Simulation summary

MnCo2AlC (space group P4/mmm); DFT-r2SCAN; ΔHf: -0.1 eV/atom
monoclinic Li2Tl2NpSe4 (space group C2/m); r²SCAN+rVV10; effective hole mass along the ab-plane normal: 0.65 m₀; a-axis hole effective mass: 1.1 m₀; hole effective mass along [010]: 1.3 m₀